{"formula": "CdCl2-type cadmium bromide", "case": "2D slab, 5 layers thick", "xc": "r2SCAN+D3(BJ)", "electron affinity [eV]": 4.03}
{"formula": "perovskite manganese titanate", "case": "(001) face, 10.2 Å thick film", "xc": "r2SCAN", "remark": "not the ground state", "electron affinity [eV]": 3.56}
{"formula": "Pb4GeTe5", "sg": "No. 79", "case": "(110) face, 21.3 Å thick film", "xc": "N12", "electron affinity [eV]": 3.19}
{"formula": "SrAg2Te2", "sg": "No. 15", "case": "(001) face, 10.1 Å thick film", "xc": "HSE06", "electron affinity [eV]": 2.88}
{"formula": "Pb3SnS4", "sg": "No. 11", "case": "(010) face, 10.3 Å thick film", "xc": "SCAN+rVV10", "electron affinity [eV]": 3.70}
{"formula": "Ba2CN2Br2", "sg": "No. 12", "case": "(010) face, 4.6 Å thick film", "xc": "PBEsol", "electron affinity [eV]": 1.85}
{"formula": "SrVO3", "sg": "No. 11", "case": "(010) face, 4.0 Å thick film", "xc": "r2SCAN", "electron affinity [eV]": 1.92}
{"formula": "CaMgGe", "sg": "Pnma", "case": "(001) surface, 8.3 Å film", "xc": "LDA", "electron affinity [eV]": 2.58}
{"formula": "Mg2SeTe", "sg": "No. 160", "case": "(11-20) face, 6.6 Å thick film", "xc": "PBEsol", "electron affinity [eV]": 3.36}
{"formula": "Ba2Cu2O3", "case": "(100)-cut slab, thickness ≈ 13 Å, indices referred to the ordered cell, Pb substituted for the outermost Ba", "xc": "HISS", "electron affinity [eV]": 3.16}
{"formula": "SnSSe", "sg": "No. 15", "case": "2D slab, 1 monolayer", "xc": "HISS", "electron affinity [eV]": 5.04}
{"formula": "wolframite-type gallium tantalate", "case": "(001) face, 7.4 Å thick film", "xc": "LDA", "electron affinity [eV]": 4.17}
{"formula": "BeZn3SeTe3", "sg": "No. 8", "case": "(010) face, 10.3 Å thick film", "xc": "HISS", "electron affinity [eV]": 3.04}
{"formula": "Ag2SiTe3", "sg": "Imm2", "case": "(010) surface, 6.5 Å film", "xc": "HSEsol+SOC", "electron affinity [eV]": 4.71}
{"formula": "Cs2MgI4", "sg": "I4/mmm", "case": "(100) surface, 11.6 Å film", "xc": "PBEsol", "electron affinity [eV]": 2.62}
{"formula": "NaMg2AlS4", "sg": "No. 121", "case": "(100) face, 12.0 Å thick film", "xc": "BLYP", "electron affinity [eV]": 3.58}